According to GGA-PBEsol, Rh3LuB2 (P6/mmm) (r2SCAN-optimized geometry) has an average carrier speed at the Fermi level of 6.02 ×10⁵ m/s.
At the LAK level, LuGe2 (Cmcm) (r2SCAN structure, axes c < a < b) shows an average carrier speed at the Fermi level of 9.01 ×10⁵ m/s.
According to LAK, NbRh3 (P63/mmc) (r2SCAN structure) has an average carrier speed at the Fermi level of 5.49 ×10⁵ m/s.
At the HSE06 hybrid DFT level, Sn4Cu4Y3 (Immm) (r2SCAN-relaxed structure, a < b < c) shows an average carrier speed at the Fermi level of 7.85 ×10⁵ m/s.
According to HSE06 hybrid DFT, beta-Cu4Ti (relaxed using the r2SCAN functional, b the shortest axis and c the longest) has an average carrier speed at the Fermi level of 4.45 ×10⁵ m/s.
According to r²SCAN+SOC, EuGe2-type BaSi2 (r2SCAN-optimized geometry) has an average carrier speed at the Fermi level of 6.73 ×10⁵ m/s.
According to HSE06 hybrid DFT, Au2Sc (I4/mmm) (r2SCAN-optimized geometry) has an average carrier speed at the Fermi level of 8.20 ×10⁵ m/s.
According to HSE06 hybrid DFT, NiLuGe3 (Cmmm) (at the r2SCAN equilibrium geometry, lattice constants ordered c < a < b) has an average carrier speed at the Fermi level of 9.24 ×10⁵ m/s.